| crystal | space group | case | method | remark | result |
|---|---|---|---|---|---|
| Sr2Bi3 | Pnna | r2SCAN structure, axes c < b < a | PBEsol | without dispersion, so weakly bound layers or chains may lie too far apart | G/A (ballistic) across (001) 0.215 ×10¹⁵ S/m²; G/A (ballistic) across (100) 0.0837 ×10¹⁵ S/m²; G/A (ballistic) across (010) 0.230 ×10¹⁵ S/m²; G/A (ballistic) across (110) 0.213 ×10¹⁵ S/m²; G/A (ballistic) across (101) 0.202 ×10¹⁵ S/m²; G/A (ballistic) across (011) 0.193 ×10¹⁵ S/m² |
| amorphous InGaZnO_x (In/Ga/Zn molar ratio 3/1/1) | - | O atom (bonded to 2 In, 1 Ga and 1 Zn; 2.50 Å from the defect) at an O vacancy (charge 0; the missing O was bonded to 2 In and 2 Zn; nearest metals In at 1.7 Å, Zn at 2.1 Å, In at 2.2 Å, Zn at 2.6 Å and Ga at 3.2 Å) | r²SCAN | not checked against measurements; a learned potential made the glass; with the core hole its sign may differ | initial-state oxygen 1s core-electron binding energy minus its mean value in the film without defects 0.33 eV; change in the atom's initial-state O 1s binding energy on introducing the defect 0.20 eV |
| monoclinic hafnium oxide | P21/c | point defect Li(Hf), charge -3, no free-carrier scattering, 1e20 defects/cm³, averaged over directions | HSE06 (partly with r2SCAN force constants) + T-matrix and Boltzmann transport | the same calculation in r2SCAN missed its lab check on dopants that give free carriers; the defect's scattering is probably a little low; the host's anharmonic force constants fit less well than usual; rough, as an atom is too loosely held to be harmonic | lattice thermal conductivity κL at 200 K 12.7 W/(m·K); lattice thermal conductivity κL at 400 K 7.41 W/(m·K); lattice thermal conductivity κL at 600 K 5.40 W/(m·K) |
| SiBr3CH3 adsorbed on Si-terminated TaSi2(10-12) | - | - | rev-vdW-DF2 | this method missed its lab check | adsorption energy, with more negative values meaning stronger binding -0.52 eV; formation energy (gas-phase reference states: CH4, SiH4, HBr, H2) -2.76 eV |
| beta-Ga2O3 | C2/m | Ge on Ga's site, on the 4i site with 4 O neighbours at a mean 1.85 Å, in the growth that favours it most, with chemical potentials relative to the elements of 0 eV for Ge and -1.13 eV for Ga | r2SCAN with HSE06 band edges + a hydrogenic model with r2SCAN's band mass | not checked against measurements | formation energy at the VBM for charge state 0 1.04 eV |
| Al_Hf–V_O pair at the 180° domain wall lying in the (100) plane of the polar o-phase (Pca2₁) of HfO2 | - | with the tetragonal pattern kept and the polar layers in register, charge +1, defect at (0, 0, 0) and (0.25, -0.25, 0.25) of the non-polar parent's cell, 3-fold O site, one defect per 51 Å² of wall, wall moving with oxygen staying in its cation tetrahedron | r2SCAN on r2SCAN+rVV10 geometries | not checked against measurements; the wall slides freely from some places; the fixed cell favours places midway through a step; depends on the cell's width; a well on the path isn't counted; uncorrected for its images' field, which can attract the wall | overall DW propagation barrier across the defect site (easier direction) 0.539 eV; highest overall energy barrier for domain-wall motion past the defect in the harder direction 1.211 eV |
| amorphous Ta2O5 surface with 4.7 OH groups per nm² on which MoCl5 has dissociated into adsorbed MoCl4 and Cl (one O atom moves from the surface to Mo as the product relaxes) | - | reaction MoOCl4* + H2 → MoHOCl3* + HCl, 1.27 nm² cell, gas at 10 Pa | transition-state theory on r2SCAN+rVV10 | not checked against measurements; one patch of a glass that a learned potential made; the precursor's own reaction is doubtful; the reference surface relaxed to a lower form; the slab has a lower form | Arrhenius activation energy for reaction from the adsorbed state (250 °C) 1.10 eV; base-10 logarithm of the Arrhenius A factor for reaction from the adsorbed precursor state in s⁻¹ at 250 °C 10.1; log10 k_fwd (k_fwd in s⁻¹, adsorbed reactant) at 250 °C -0.5; log10 of the backward rate constant (s⁻¹) at 250 °C 10.3; Arrhenius activation energy for desorption of the gaseous product at 250 °C 0.38 eV; log10(ν_des / s⁻¹) of the gaseous product at 250 °C 15.2 |
| cyclo[C(CH3)(SiI3)CHCHCHCH] adsorbed on Si-terminated PtSi(011) (axes b < a < c) | - | - | RPBE//rev-vdW-DF2 | the same calculation in rev-vdW-DF2 missed its lab check | adsorption energy, with more negative values meaning stronger binding -0.36 eV; formation energy (gas-phase reference states: CH4, SiH4, HI, H2) 5.37 eV |